HF/GaN(10-10) (6.1 molecules nm⁻² adsorbed on the clean surface), 0.99 nm² cell by r2SCAN+rVV10 (remark: from a provisional projection) => average ICOHP of the F-Ga bonds for added F coordinated to 1 Ga -7.02 eV, mean ICOBI per F–Ga bond, added F with 1 Ga neighbours 0.65